Calculated properties

With r2SCAN, we obtain for In4Ga3AlP8 (P-4m2) an electron band mass of 0.13 mₑ.

With PBEsol, we obtain for NaIBr6 (R-3, no. 148) (remark: doubtful) a density of 4.080 g/cm³ and a lattice constant a of 6.821 Å.

With EAM (force field), we obtain for Pd2Ag2Al (I4/mmm, no. 139) (remark: doubtful: it relaxed to a cell whose proportions differ from the given one's by over 8%) a C44 of 52.97 GPa, a Poisson's ratio (Voigt–Reuss–Hill average) of 0.358, a polycrystalline longitudinal elastic wave velocity v_l of 4.335 km s⁻¹, a polycrystalline transverse sound velocity of 2.040 km s⁻¹ and a Debye temperature (elastic) of 271.7 K.

Calculations on Sc2NiAg (Fm-3m, no. 225) with HSE06 (remark: doubtful: it includes the strain energy of another functional's geometry) yield a formation enthalpy of -0.3 eV per atom.

With r2SCAN, we obtain for NbAl5 (R-3c, no. 167) an intrinsic resistivity at 300 K of 14 μΩ·cm.

Calculations on Li2Ga (Cmcm, no. 63) with r2SCAN yield a lowest zone-center optical phonon frequency (negative if imaginary) of 70.05 cm^-1.

With r2SCAN+D3(BJ), we obtain for N2H8AtCl (F-43m) (at 3 GPa) a static dielectric constant ε_0 of 7.

With GAM, we obtain for CsOsF6 (R-3) (+1.5% uniaxial strain along [1-100]) a mean atomic volume of 19 A^3/atom.

With M06-SX, we obtain for gallium arsenide (GaAs) (P63/mmc, no. 194) (remark: doubtful) an average v_F of 11.50 10⁵ m/s.

Calculations on YNiHgGe2 (I-4m2, no. 119) (under biaxial strain of +2.25% in the (001) plane) with PBEsol yield a D(E) averaged from about 0.2 eV below to about 0.2 eV above E_F of 0.276 states/eV per atom, a strain energy of 7.358 meV atom⁻¹ and an average in-plane normal stress (+ tensile, − compressive) of 2.624 GPa.

With r2SCAN, we obtain for TaRu2Al3 (P4mm, no. 99) a phonon-induced electrical resistivity parallel to the basal plane at room temperature of 39.97 μΩ·cm, a phonon resistivity ρ_ph parallel to c at room temperature of 124.3 μΩ·cm, a λ of 0.422 and an average distance an electron travels between collisions at room temperature of 4.973 nm.

With LDA, we obtain for InAl2P2Sb (Cm, no. 8) a formation enthalpy of -0.3 eV per atom.

With r2SCAN, we obtain for Rb4BeAs2 (R-3m, no. 166) (in the unit cell of Cs4BeAs2) (remark: doubtful) a static dielectric constant ε_0 of 10.

With PBEsol, we obtain for MgRuPdIn (F-43m) (-2.4% biaxial strain in the (111) plane) (remark: without LO-TO splitting) a maximum zone-center phonon frequency (no LO-TO splitting) of 308 cm^-1.

With rVV10, we obtain for Hf2PtSe2S2Te2 (Cm, no. 8) a formation energy referenced to the Cm phases of Hf2PtSe4Te2 and Hf2PtS4Te2 of -10.61 meV atom⁻¹.

Calculations on Zr2SSeTe2 (P3m1, no. 156) (uniaxial [11-20] strain of +1%, laterally clamped) with rVV10 yield a lowest zone-center optical phonon frequency (negative if imaginary) of 23.08 cm^-1.